When Sn$_2$BaS$_5$ (Pccn) is calculated with r2SCAN+rVV10, the vibrational free energy at 50 K is 34 meV/atom, the vibrational free energy at 100 K is 30 meV/atom, the vibrational free energy at 200 K is 11 meV/atom, the vibrational free energy at 298 K is -18 meV/atom, the vibrational free energy at 600 K is -150 meV/atom and the vibrational free energy at 1000 K is -383 meV/atom.
We ran r2SCAN + spin-orbit coupling on electrons in Si$_2$Se (Cmcm) (remark: The undoped crystal's own electrons and holes change the coefficient by 10 μV/K or more up to 10¹⁹ per cm³ at 300 K, up to 10¹⁹ at 600 K and up to 10²⁰ at 900 K, and the second set's often at heavier doping and lower temperature too. Those values hang on the gap, and on giving electrons and holes the same relaxation time. r2SCAN usually makes a gap too narrow. HSE06 gives these bands a gap of 0.50 eV) and found that its 900 K Seebeck coefficient when doped to 1e+18 carriers per cubic centimeter is -24 μV/K, its 900 K Seebeck coefficient when doped to 1e+19 carriers per cubic centimeter is -44 μV/K, its 900 K Seebeck coefficient when doped to 1e+20 carriers per cubic centimeter is -129 μV/K and its 900 K Seebeck coefficient when doped to 1e+21 carriers per cubic centimeter is -79 μV/K.
When wurtzite GeSi (P6$_3$mc) is calculated with r²SCAN, the ordinary index of refraction n$_o$ (E ⊥ c) is 3.503 and the n (E ∥ c) is 3.643.
When CrNdOS$_2$ (C2/m) (at 600 K) is calculated with r²SCAN, the lattice thermal conductivity κ$_L$ is 4.0 W/(m K), the lattice thermal conductivity κ$_l$ in the absence of isotopic disorder is 4.1 W/(m K), the lattice thermal conductivity at a grain size of 100 nm is 3.0 W/(m K), the phonon thermal diffusivity D$_{ph}$ is 1.7 mm²/s, the volumetric specific heat at constant volume is 2.36 MJ/(m³ K) and the specific-heat-weighted anharmonic phonon linewidth in percent of frequency is 1.9.